Calculated properties

formula	method	remark	result
Ge0.28125Si0.71875/Ge0.5Si0.5 heterojunction, (110) orientation, at the in-plane lattice constant of Ge0.5Si0.5	HSE06 + spin-orbit coupling	-	electron barrier from the first layer into the second 0.135 eV; hole barrier from the first layer into the second -0.136 eV; theoretical first layer's gap 0.993 eV; theoretical second layer's gap 0.991 eV
cubic YP(100)/rhombohedral MoS$_{2}$(0001) interface	r2SCAN+rVV10	-	shortest distance across 3.39 Å; interface dipole -0.610 eV
wolframite InNbO$_{4}$(010)/scheelite CaWO$_{4}$(112) heterointerface	r2SCAN+rVV10 with HSE06 band edges	-	valence offset (film less substrate) 0.0331 eV; conduction offset (film less substrate) -0.679 eV
CuAu(101)/SrMoO$_{4}$(001) interface	r2SCAN+rVV10	this method failed a lab check: a work of adhesion's change between two substrates	work of separation 0.540 J/m²; work of adhesion (at most twice the metal's surface energy) 0.536 J/m²; contact angle 128 degrees